Relaxed structures from a DFT study of these cases, among others:
- the reaction O(surface) + 2 HF(g) → 2 F(surface) + H2O(g) on initially bare rutile TiO2(110), after replacing 0.9 O per nm² by 2 F each
- the reaction O(surface) + F2(g) → 2 F(surface) + 1/2 O2(g) on initially bare rutile TiO2(110), after replacing 0.9 O per nm² by 2 F each
- the reaction O(surface) + 2 HF(g) → 2 F(surface) + H2O(g) on initially bare rutile TiO2(110), after replacing 1.7 O per nm² by 2 F each
- the reaction O(surface) + F2(g) → 2 F(surface) + 1/2 O2(g) on initially bare rutile TiO2(110), after replacing 1.7 O per nm² by 2 F each
- the removal of one surface atom as TiF4(g) on initially bare rutile TiO2(110), after replacing 1.7 O per nm² by 2 F each
- the reaction O(surface) + 2 HF(g) → 2 F(surface) + H2O(g) on initially bare rutile TiO2(110), after replacing 2.6 O per nm² by 2 F each
- the reaction O(surface) + F2(g) → 2 F(surface) + 1/2 O2(g) on initially bare rutile TiO2(110), after replacing 2.6 O per nm² by 2 F each
- the removal of one surface atom as TiF4(g) on initially bare rutile TiO2(110), after replacing 2.6 O per nm² by 2 F each

They can include metastable forms and reference structures, such as a clean host or a free molecule. Learned potentials proposed many of the starting structures, and made any amorphous part.

The surface at one coverage (F2H12O77Ti36), relaxed in r2SCAN+rVV10 with the first 54 atoms held:
127
Lattice="10.9719 0 0 3.3121 10.4601 0 0 0 30" pbc="T T F"
H 0.693 0.504 2
H 3.074 2.247 2
H 5.455 3.991 2
H 7.835 5.734 2
H 10.216 7.477 2
H 12.597 9.221 2
H 6.201 1.511 2.433
O 2.484 1.582 2.391
O 4.865 3.325 2.391
H 8.581 3.255 2.433
H 10.962 4.998 2.433
O 7.245 5.068 2.391
H 2.371 6.741 2.433
O 9.626 6.812 2.391
H 4.751 8.485 2.433
O 12.007 8.555 2.391
H 7.132 10.228 2.433
O 3.415 10.299 2.391
O 6.676 0.872 3.001
O 9.057 2.615 3.001
O 11.438 4.358 3.001
O 2.846 6.102 3.001
O 5.227 7.845 3.001
O 7.608 9.588 3.001
Ti 0 0 4.27
Ti 5.486 0 4.27
O 9.032 0.152 4.27
O 4.321 1.591 4.27
Ti 2.381 1.743 4.27
Ti 7.867 1.743 4.27
O 11.413 1.895 4.27
O 6.701 3.335 4.27
Ti 4.761 3.487 4.27
Ti 10.247 3.487 4.27
O 2.821 3.639 4.27
O 9.082 5.078 4.27
Ti 1.656 5.23 4.27
Ti 7.142 5.23 4.27
O 5.202 5.382 4.27
O 11.463 6.821 4.27
Ti 4.037 6.973 4.27
Ti 9.523 6.973 4.27
O 7.583 7.125 4.27
O 2.871 8.565 4.27
Ti 6.417 8.717 4.27
Ti 11.903 8.717 4.27
O 9.963 8.869 4.27
O 5.252 10.308 4.27
O 6.676 0.872 5.538
O 9.057 2.615 5.538
O 11.438 4.358 5.538
O 2.846 6.102 5.538
O 5.227 7.845 5.538
O 7.608 9.588 5.538
O 2.394 1.733 6.295
O 4.794 3.491 6.299
O 7.162 5.224 6.316
O 9.526 6.948 6.3
O 11.926 8.704 6.294
O 3.334 10.449 6.306
Ti 3.629 2.631 7.414
Ti 10.701 7.798 7.413
O 8.649 0.699 7.532
Ti 1.229 0.854 7.47
O 4.737 1.025 7.54
O 11.017 2.436 7.543
O 2.43 4.187 7.547
O 9.562 9.41 7.527
Ti 13.111 9.561 7.467
Ti 9.079 2.59 7.587
O 7.132 2.766 7.556
Ti 6.032 4.391 7.574
O 9.509 4.502 7.569
O 4.803 5.937 7.565
Ti 8.299 6.036 7.581
O 11.88 6.254 7.558
O 7.191 7.689 7.559
O 3.29 8.007 7.561
Ti 7.636 9.57 7.587
O 5.677 9.752 7.554
Ti 6.69 0.864 7.684
Ti 11.456 4.34 7.682
Ti 2.86 6.086 7.675
Ti 5.246 7.827 7.686
O 2.392 1.741 8.837
O 4.765 3.462 8.826
O 9.553 6.981 8.83
O 11.911 8.72 8.832
O 3.327 10.454 8.845
O 7.157 5.223 8.85
O 6.696 0.845 9.509
O 9.07 2.573 9.521
O 11.46 4.33 9.535
O 2.851 6.096 9.534
O 5.241 7.857 9.535
O 7.641 9.601 9.523
Ti 2.395 1.748 10.624
Ti 4.797 3.468 10.618
Ti 9.537 6.952 10.621
Ti 11.901 8.723 10.621
Ti 3.333 10.444 10.639
O 4.317 1.605 10.946
Ti 7.986 1.811 10.866
O 6.675 3.312 10.909
O 9.11 5.119 10.908
O 5.212 5.316 10.914
O 7.644 7.107 10.919
Ti 8.709 10.376 10.877
O 9.063 0.118 10.96
O 11.458 1.848 10.965
Ti 10.307 3.508 11.006
O 2.866 3.583 10.958
Ti 1.686 5.232 11.009
O 11.453 6.862 10.951
Ti 4.035 6.952 11.002
O 2.853 8.601 10.961
Ti 6.392 8.681 11.006
O 10.005 8.844 10.952
O 5.235 10.333 10.958
Ti 7.152 5.233 11.109
F 6.692 0.862 12.049
O 9.053 2.622 12.041
O 7.626 9.585 12.049
O 11.462 4.358 12.085
O 2.861 6.095 12.083
O 5.246 7.809 12.077
F 7.162 5.207 12.862

The surface at one coverage (F4H12O76Ti36), relaxed in r2SCAN+rVV10 with the first 54 atoms held:
128
Lattice="10.9719 0 0 3.3121 10.4601 0 0 0 30" pbc="T T F"
H 0.693 0.504 2
H 3.074 2.247 2
H 5.455 3.991 2
H 7.835 5.734 2
H 10.216 7.477 2
H 12.597 9.221 2
H 6.201 1.511 2.433
O 2.484 1.582 2.391
O 4.865 3.325 2.391
H 8.581 3.255 2.433
H 10.962 4.998 2.433
O 7.245 5.068 2.391
H 2.371 6.741 2.433
O 9.626 6.812 2.391
H 4.751 8.485 2.433
O 12.007 8.555 2.391
H 7.132 10.228 2.433
O 3.415 10.299 2.391
O 6.676 0.872 3.001
O 9.057 2.615 3.001
O 11.438 4.358 3.001
O 2.846 6.102 3.001
O 5.227 7.845 3.001
O 7.608 9.588 3.001
Ti 0 0 4.27
Ti 5.486 0 4.27
O 9.032 0.152 4.27
O 4.321 1.591 4.27
Ti 2.381 1.743 4.27
Ti 7.867 1.743 4.27
O 11.413 1.895 4.27
O 6.701 3.335 4.27
Ti 4.761 3.487 4.27
Ti 10.247 3.487 4.27
O 2.821 3.639 4.27
O 9.082 5.078 4.27
Ti 1.656 5.23 4.27
Ti 7.142 5.23 4.27
O 5.202 5.382 4.27
O 11.463 6.821 4.27
Ti 4.037 6.973 4.27
Ti 9.523 6.973 4.27
O 7.583 7.125 4.27
O 2.871 8.565 4.27
Ti 6.417 8.717 4.27
Ti 11.903 8.717 4.27
O 9.963 8.869 4.27
O 5.252 10.308 4.27
O 6.676 0.872 5.538
O 9.057 2.615 5.538
O 11.438 4.358 5.538
O 2.846 6.102 5.538
O 5.227 7.845 5.538
O 7.608 9.588 5.538
O 2.415 1.75 6.286
O 4.782 3.476 6.31
O 7.149 5.201 6.287
O 9.564 6.97 6.286
O 11.924 8.706 6.31
O 3.312 10.441 6.286
Ti 1.211 0.862 7.364
Ti 8.353 6.091 7.363
O 11.017 2.448 7.537
O 4.811 5.945 7.538
O 7.187 7.676 7.499
O 9.555 9.419 7.538
O 5.677 9.739 7.513
O 8.63 0.705 7.553
Ti 6.697 0.863 7.617
O 4.741 1.01 7.551
Ti 3.639 2.651 7.575
O 7.127 2.758 7.565
O 2.426 4.197 7.553
Ti 5.926 4.302 7.574
O 9.508 4.508 7.55
Ti 2.861 6.089 7.617
O 11.895 6.25 7.565
Ti 5.24 7.831 7.556
Ti 10.791 7.866 7.575
O 3.31 7.996 7.551
Ti 13.057 9.546 7.574
Ti 7.629 9.583 7.555
Ti 9.082 2.61 7.66
Ti 11.448 4.343 7.66
O 0.038 0.002 8.815
O 2.382 1.718 8.815
O 4.777 3.48 8.843
O 7.17 5.246 8.815
O 9.514 6.962 8.815
O 11.919 8.71 8.843
O 6.673 0.842 9.526
O 9.081 2.604 9.533
O 11.452 4.34 9.533
O 2.887 6.104 9.526
O 5.287 7.86 9.504
O 7.586 9.544 9.504
Ti 2.407 1.727 10.599
Ti 7.15 5.227 10.599
Ti 9.536 6.974 10.599
Ti 3.333 10.44 10.599
Ti 6.434 8.706 10.676
Ti 5.622 0.074 10.908
O 9.104 0.131 10.906
O 4.302 1.567 10.91
O 6.727 3.378 10.899
O 2.832 3.573 10.906
O 9.062 5.119 10.946
O 5.256 5.382 10.917
O 11.426 6.819 10.899
Ti 3.936 6.875 10.908
O 7.6 7.114 10.932
O 2.912 8.584 10.91
O 9.959 8.827 10.917
O 5.27 10.296 10.926
Ti 7.94 1.772 10.982
O 11.469 1.832 10.953
Ti 10.264 3.476 10.997
Ti 12.59 5.177 10.982
Ti 4.781 3.474 11.098
Ti 11.923 8.704 11.098
O 6.701 0.868 12.049
O 2.854 6.086 12.049
F 5.249 7.838 12.038
F 7.619 9.574 12.038
O 9.081 2.61 12.08
O 11.447 4.343 12.08
F 4.783 3.47 12.85
F 11.925 8.7 12.85

The surface at one coverage (F6H12O75Ti36), relaxed in r2SCAN+rVV10 with the first 54 atoms held:
129
Lattice="10.9719 0 0 3.3121 10.4601 0 0 0 30" pbc="T T F"
H 0.693 0.504 2
H 3.074 2.247 2
H 5.455 3.991 2
H 7.835 5.734 2
H 10.216 7.477 2
H 12.597 9.221 2
H 6.201 1.511 2.433
O 2.484 1.582 2.391
O 4.865 3.325 2.391
H 8.581 3.255 2.433
H 10.962 4.998 2.433
O 7.245 5.068 2.391
H 2.371 6.741 2.433
O 9.626 6.812 2.391
H 4.751 8.485 2.433
O 12.007 8.555 2.391
H 7.132 10.228 2.433
O 3.415 10.299 2.391
O 6.676 0.872 3.001
O 9.057 2.615 3.001
O 11.438 4.358 3.001
O 2.846 6.102 3.001
O 5.227 7.845 3.001
O 7.608 9.588 3.001
Ti 0 0 4.27
Ti 5.486 0 4.27
O 9.032 0.152 4.27
O 4.321 1.591 4.27
Ti 2.381 1.743 4.27
Ti 7.867 1.743 4.27
O 11.413 1.895 4.27
O 6.701 3.335 4.27
Ti 4.761 3.487 4.27
Ti 10.247 3.487 4.27
O 2.821 3.639 4.27
O 9.082 5.078 4.27
Ti 1.656 5.23 4.27
Ti 7.142 5.23 4.27
O 5.202 5.382 4.27
O 11.463 6.821 4.27
Ti 4.037 6.973 4.27
Ti 9.523 6.973 4.27
O 7.583 7.125 4.27
O 2.871 8.565 4.27
Ti 6.417 8.717 4.27
Ti 11.903 8.717 4.27
O 9.963 8.869 4.27
O 5.252 10.308 4.27
O 6.676 0.872 5.538
O 9.057 2.615 5.538
O 11.438 4.358 5.538
O 2.846 6.102 5.538
O 5.227 7.845 5.538
O 7.608 9.588 5.538
O 0.048 0.009 6.3
O 2.386 1.719 6.306
O 4.766 3.466 6.273
O 7.175 5.231 6.28
O 9.539 6.962 6.295
O 11.922 8.7 6.285
Ti 5.976 4.349 7.36
Ti 13.171 9.624 7.443
O 8.629 0.713 7.508
Ti 6.692 0.844 7.543
O 4.758 1.014 7.546
Ti 3.504 2.54 7.495
O 7.129 2.766 7.514
O 2.41 4.192 7.531
Ti 11.464 4.334 7.537
O 9.512 4.5 7.548
O 4.81 5.939 7.521
O 11.887 6.24 7.546
O 7.181 7.683 7.544
Ti 10.731 7.812 7.499
O 3.307 7.986 7.54
O 9.569 9.434 7.531
O 11.006 2.462 7.56
Ti 9.062 2.621 7.562
Ti 2.867 6.095 7.648
Ti 8.422 6.155 7.603
Ti 5.241 7.827 7.572
Ti 7.615 9.582 7.619
O 5.689 9.726 7.582
Ti 1.195 0.847 7.736
O 4.8 3.497 8.797
O 7.148 5.208 8.814
O 9.542 6.969 8.834
O 11.915 8.715 8.795
O 14.266 10.434 8.84
O 2.416 1.756 8.854
O 6.717 0.889 9.503
O 9.033 2.594 9.512
O 11.454 4.356 9.536
O 2.867 6.075 9.511
O 5.24 7.802 9.528
O 7.654 9.578 9.537
Ti 4.776 3.482 10.565
Ti 7.179 5.205 10.598
Ti 11.921 8.703 10.568
Ti 7.872 1.722 10.662
O 11.416 1.88 10.848
Ti 12.599 5.194 10.833
O 5.259 10.316 10.839
O 9.009 0.123 10.877
O 4.374 1.621 10.884
O 6.72 3.332 10.919
Ti 10.363 3.514 10.911
O 2.893 3.656 10.875
O 9.064 5.044 10.904
O 5.246 5.338 10.938
O 11.502 6.84 10.884
Ti 4.147 7.017 10.853
O 7.591 7.063 10.911
O 2.833 8.534 10.874
O 10.013 8.861 10.907
Ti 8.715 10.373 10.904
Ti 2.414 1.732 11.026
Ti 6.405 8.71 10.982
Ti 3.313 10.441 11.022
Ti 9.532 6.971 11.074
F 6.702 0.873 12.039
F 9.074 2.575 12.041
O 11.476 4.353 12.017
O 5.206 7.843 12.041
F 2.869 6.09 12.06
O 7.625 9.585 12.055
F 2.403 1.756 12.779
F 9.56 6.948 12.826
F 3.31 10.432 12.776

The surface at one coverage (F8H12O74Ti36), relaxed in r2SCAN+rVV10 with the first 54 atoms held:
130
Lattice="10.9719 0 0 3.3121 10.4601 0 0 0 30" pbc="T T F"
H 0.693 0.504 2
H 3.074 2.247 2
H 5.455 3.991 2
H 7.835 5.734 2
H 10.216 7.477 2
H 12.597 9.221 2
H 6.201 1.511 2.433
O 2.484 1.582 2.391
O 4.865 3.325 2.391
H 8.581 3.255 2.433
H 10.962 4.998 2.433
O 7.245 5.068 2.391
H 2.371 6.741 2.433
O 9.626 6.812 2.391
H 4.751 8.485 2.433
O 12.007 8.555 2.391
H 7.132 10.228 2.433
O 3.415 10.299 2.391
O 6.676 0.872 3.001
O 9.057 2.615 3.001
O 11.438 4.358 3.001
O 2.846 6.102 3.001
O 5.227 7.845 3.001
O 7.608 9.588 3.001
Ti 0 0 4.27
Ti 5.486 0 4.27
O 9.032 0.152 4.27
O 4.321 1.591 4.27
Ti 2.381 1.743 4.27
Ti 7.867 1.743 4.27
O 11.413 1.895 4.27
O 6.701 3.335 4.27
Ti 4.761 3.487 4.27
Ti 10.247 3.487 4.27
O 2.821 3.639 4.27
O 9.082 5.078 4.27
Ti 1.656 5.23 4.27
Ti 7.142 5.23 4.27
O 5.202 5.382 4.27
O 11.463 6.821 4.27
Ti 4.037 6.973 4.27
Ti 9.523 6.973 4.27
O 7.583 7.125 4.27
O 2.871 8.565 4.27
Ti 6.417 8.717 4.27
Ti 11.903 8.717 4.27
O 9.963 8.869 4.27
O 5.252 10.308 4.27
O 6.676 0.872 5.538
O 9.057 2.615 5.538
O 11.438 4.358 5.538
O 2.846 6.102 5.538
O 5.227 7.845 5.538
O 7.608 9.588 5.538
O 0.043 0.006 6.289
O 2.385 1.72 6.293
O 4.778 3.472 6.272
O 7.185 5.236 6.289
O 9.527 6.95 6.293
O 11.92 8.702 6.273
Ti 3.535 2.565 7.445
Ti 6.026 4.389 7.438
Ti 10.677 7.795 7.446
Ti 13.168 9.619 7.437
O 8.627 0.713 7.507
Ti 6.687 0.858 7.544
O 4.756 1.008 7.54
Ti 9.072 2.605 7.544
O 7.133 2.752 7.521
O 2.416 4.203 7.526
O 4.797 5.943 7.507
Ti 2.857 6.089 7.545
O 11.898 6.237 7.539
Ti 5.242 7.835 7.544
O 3.303 7.982 7.521
O 9.558 9.433 7.526
O 11.009 2.463 7.552
Ti 11.45 4.347 7.558
O 9.522 4.495 7.565
O 7.179 7.694 7.552
Ti 7.62 9.577 7.558
O 5.692 9.725 7.565
Ti 1.205 0.86 7.739
Ti 8.347 6.09 7.739
O 2.42 1.754 8.842
O 4.778 3.483 8.78
O 7.13 5.204 8.83
O 9.562 6.984 8.842
O 11.92 8.713 8.78
O 14.272 10.434 8.83
O 6.71 0.868 9.506
O 9.051 2.583 9.508
O 11.47 4.354 9.545
O 2.88 6.098 9.506
O 5.221 7.813 9.508
O 7.64 9.584 9.545
Ti 4.783 3.48 10.539
Ti 11.926 8.71 10.539
Ti 7.881 1.73 10.648
Ti 4.051 6.96 10.649
O 11.418 1.879 10.841
O 9.092 5.056 10.834
O 7.588 7.11 10.84
O 5.262 10.286 10.835
O 9.018 0.124 10.865
O 4.377 1.612 10.867
O 6.694 3.297 10.858
Ti 10.336 3.525 10.88
O 2.882 3.653 10.874
Ti 12.585 5.17 10.9
O 5.188 5.354 10.864
O 11.519 6.842 10.868
O 2.864 8.527 10.858
Ti 6.507 8.754 10.88
O 10.024 8.883 10.874
Ti 8.754 10.401 10.9
Ti 2.409 1.734 10.996
Ti 7.151 5.212 11.014
Ti 9.552 6.965 10.996
Ti 3.321 10.443 11.014
F 6.714 0.876 12.043
F 9.054 2.59 12.026
O 11.455 4.348 12.032
F 2.884 6.106 12.043
F 5.224 7.821 12.026
O 7.625 9.578 12.032
F 2.411 1.735 12.749
F 7.141 5.197 12.767
F 9.553 6.964 12.75
F 3.312 10.428 12.767

The surface at one coverage (F12H12O72Ti36), relaxed in r2SCAN+rVV10 with the first 54 atoms held:
132
Lattice="10.9719 0 0 3.3121 10.4601 0 0 0 30" pbc="T T F"
H 0.693 0.504 2
H 3.074 2.247 2
H 5.455 3.991 2
H 7.835 5.734 2
H 10.216 7.477 2
H 12.597 9.221 2
H 6.201 1.511 2.433
O 2.484 1.582 2.391
O 4.865 3.325 2.391
H 8.581 3.255 2.433
H 10.962 4.998 2.433
O 7.245 5.068 2.391
H 2.371 6.741 2.433
O 9.626 6.812 2.391
H 4.751 8.485 2.433
O 12.007 8.555 2.391
H 7.132 10.228 2.433
O 3.415 10.299 2.391
O 6.676 0.872 3.001
O 9.057 2.615 3.001
O 11.438 4.358 3.001
O 2.846 6.102 3.001
O 5.227 7.845 3.001
O 7.608 9.588 3.001
Ti 0 0 4.27
Ti 5.486 0 4.27
O 9.032 0.152 4.27
O 4.321 1.591 4.27
Ti 2.381 1.743 4.27
Ti 7.867 1.743 4.27
O 11.413 1.895 4.27
O 6.701 3.335 4.27
Ti 4.761 3.487 4.27
Ti 10.247 3.487 4.27
O 2.821 3.639 4.27
O 9.082 5.078 4.27
Ti 1.656 5.23 4.27
Ti 7.142 5.23 4.27
O 5.202 5.382 4.27
O 11.463 6.821 4.27
Ti 4.037 6.973 4.27
Ti 9.523 6.973 4.27
O 7.583 7.125 4.27
O 2.871 8.565 4.27
Ti 6.417 8.717 4.27
Ti 11.903 8.717 4.27
O 9.963 8.869 4.27
O 5.252 10.308 4.27
O 6.676 0.872 5.538
O 9.057 2.615 5.538
O 11.438 4.358 5.538
O 2.846 6.102 5.538
O 5.227 7.845 5.538
O 7.608 9.588 5.538
O 2.396 1.729 6.292
O 4.776 3.473 6.304
O 7.174 5.227 6.288
O 9.538 6.959 6.292
O 11.918 8.703 6.304
O 3.344 10.457 6.288
Ti 3.523 2.557 7.446
Ti 6.04 4.399 7.441
Ti 10.665 7.788 7.446
Ti 13.182 9.63 7.441
O 8.627 0.704 7.514
O 4.755 1.017 7.545
O 11.011 2.461 7.539
O 7.124 2.756 7.526
O 2.424 4.2 7.532
O 4.797 5.934 7.514
O 11.897 6.247 7.545
O 7.181 7.691 7.539
O 3.294 7.986 7.526
O 9.566 9.43 7.532
Ti 6.694 0.865 7.559
Ti 9.08 2.61 7.555
Ti 11.458 4.353 7.573
O 9.519 4.498 7.551
Ti 2.864 6.095 7.559
Ti 5.25 7.84 7.555
Ti 7.628 9.583 7.573
O 5.689 9.729 7.552
Ti 1.208 0.862 7.732
Ti 8.35 6.092 7.732
O 2.418 1.755 8.821
O 7.131 5.206 8.811
O 9.56 6.985 8.821
O 14.273 10.436 8.811
F 4.78 3.484 8.852
F 11.922 8.714 8.852
O 6.706 0.866 9.494
O 9.056 2.586 9.487
O 11.467 4.353 9.523
O 2.877 6.096 9.494
O 5.226 7.816 9.487
O 7.637 9.583 9.523
Ti 7.884 1.728 10.637
Ti 4.054 6.958 10.637
O 9.026 0.142 10.824
O 4.368 1.596 10.828
O 11.416 1.886 10.793
O 6.713 3.3 10.819
O 2.864 3.651 10.833
O 9.097 5.053 10.787
O 5.196 5.372 10.824
O 11.51 6.826 10.828
O 7.586 7.116 10.792
O 2.884 8.53 10.819
O 10.006 8.881 10.833
O 5.267 10.283 10.787
Ti 10.334 3.525 10.879
Ti 12.585 5.174 10.882
Ti 6.504 8.755 10.878
Ti 8.755 10.404 10.883
Ti 2.406 1.739 10.956
Ti 7.16 5.215 10.966
Ti 9.548 6.969 10.956
Ti 3.33 10.445 10.966
Ti 4.787 3.479 11.096
Ti 11.928 8.709 11.096
F 6.714 0.877 12.024
F 9.056 2.592 12.011
O 11.454 4.348 12.016
F 2.884 6.107 12.024
F 5.226 7.822 12.011
O 7.624 9.578 12.016
F 2.392 1.723 12.705
F 7.16 5.214 12.715
F 9.534 6.953 12.705
F 3.331 10.444 12.715
F 4.792 3.479 12.831
F 11.934 8.709 12.831

The surface at one coverage (F12H12O72Ti36), relaxed in r2SCAN+rVV10 with the first 54 atoms held:
132
Lattice="10.9719 0 0 3.3121 10.4601 0 0 0 30" pbc="T T F"
H 0.693 0.504 2
H 3.074 2.247 2
H 5.455 3.991 2
H 7.835 5.734 2
H 10.216 7.477 2
H 12.597 9.221 2
H 6.201 1.511 2.433
O 2.484 1.582 2.391
O 4.865 3.325 2.391
H 8.581 3.255 2.433
H 10.962 4.998 2.433
O 7.245 5.068 2.391
H 2.371 6.741 2.433
O 9.626 6.812 2.391
H 4.751 8.485 2.433
O 12.007 8.555 2.391
H 7.132 10.228 2.433
O 3.415 10.299 2.391
O 6.676 0.872 3.001
O 9.057 2.615 3.001
O 11.438 4.358 3.001
O 2.846 6.102 3.001
O 5.227 7.845 3.001
O 7.608 9.588 3.001
Ti 0 0 4.27
Ti 5.486 0 4.27
O 9.032 0.152 4.27
O 4.321 1.591 4.27
Ti 2.381 1.743 4.27
Ti 7.867 1.743 4.27
O 11.413 1.895 4.27
O 6.701 3.335 4.27
Ti 4.761 3.487 4.27
Ti 10.247 3.487 4.27
O 2.821 3.639 4.27
O 9.082 5.078 4.27
Ti 1.656 5.23 4.27
Ti 7.142 5.23 4.27
O 5.202 5.382 4.27
O 11.463 6.821 4.27
Ti 4.037 6.973 4.27
Ti 9.523 6.973 4.27
O 7.583 7.125 4.27
O 2.871 8.565 4.27
Ti 6.417 8.717 4.27
Ti 11.903 8.717 4.27
O 9.963 8.869 4.27
O 5.252 10.308 4.27
O 6.676 0.872 5.538
O 9.057 2.615 5.538
O 11.438 4.358 5.538
O 2.846 6.102 5.538
O 5.227 7.845 5.538
O 7.608 9.588 5.538
O 2.412 1.723 6.281
O 4.793 3.466 6.304
O 7.156 5.204 6.294
O 9.542 6.956 6.279
O 11.942 8.71 6.287
O 3.338 10.439 6.296
Ti 1.187 0.877 7.439
O 8.639 0.713 7.529
O 11.018 2.455 7.513
Ti 3.649 2.642 7.512
O 2.416 4.196 7.517
Ti 11.452 4.366 7.523
O 9.527 4.501 7.542
O 4.792 5.924 7.497
Ti 8.31 6.037 7.454
Ti 2.894 6.08 7.533
O 11.897 6.233 7.545
O 7.194 7.698 7.532
Ti 10.777 7.874 7.465
O 3.29 7.971 7.535
O 9.562 9.422 7.493
Ti 7.619 9.584 7.491
Ti 6.696 0.842 7.629
O 4.757 1.004 7.554
Ti 9.062 2.576 7.559
O 7.142 2.747 7.575
Ti 5.271 7.844 7.598
O 5.705 9.728 7.568
Ti 5.971 4.345 7.701
Ti 13.11 9.534 7.655
O 2.374 1.751 8.814
O 4.76 3.487 8.848
O 7.173 5.249 8.845
O 9.55 6.961 8.796
O 11.886 8.71 8.824
O 3.331 10.451 8.84
O 6.727 0.805 9.533
O 9.117 2.597 9.507
O 11.484 4.322 9.522
O 2.893 6.048 9.538
O 5.154 7.709 9.45
F 7.777 9.604 9.452
Ti 2.401 1.661 10.639
Ti 9.624 6.898 10.551
Ti 10.247 3.417 10.693
Ti 1.748 5.184 10.746
Ti 4.206 7.012 10.734
O 5.263 10.295 10.727
O 4.339 1.555 10.765
O 6.741 3.3 10.833
O 9.154 5.049 10.847
O 11.481 6.754 10.839
O 2.866 8.499 10.791
Ti 3.346 10.413 10.76
O 9.067 0.116 10.912
Ti 7.753 1.576 10.888
O 11.414 1.874 10.867
O 2.827 3.608 10.89
O 5.242 5.379 10.897
F 7.708 7.066 10.892
O 9.926 8.754 10.932
Ti 4.75 3.406 11.007
Ti 7.158 5.111 10.975
Ti 11.945 8.677 11.031
Ti 8.738 10.322 11.049
O 6.644 0.8 12.047
F 9.066 2.595 12.024
F 11.473 4.33 12.015
F 2.852 6.076 12.034
F 5.167 7.966 12.162
O 7.506 9.663 12.202
F 2.529 1.244 12.69
F 7.244 5.242 12.724
Ti 5.77 9.797 12.674
F 3.735 10.157 12.652
F 4.813 3.387 12.755
F 11.927 8.624 12.78
F 5.757 9.497 14.39
